DFT results

SiO2 (amorphous, 4.1 surface OH per nm²), C atom (in a molecule with no bond to the surface; bonded to 2 H and 2 C; C-C 1.52 Å) of intact adsorbed butanal, at a coverage of 0.69/nm² / HSE06 ΔSCF on r2SCAN+rVV10 geometries (remark: not checked against measurements; one small patch, and a learned potential made the glass; the surface is metastable, as it has a lower form; at best metastable, as a reacted form is lower) / core-level C 1s binding-energy shift (relative to C bonded to 2 H and 2 C in gaseous butanal, 1.52 and 1.52 Å from its heavy neighbours) -0.42 eV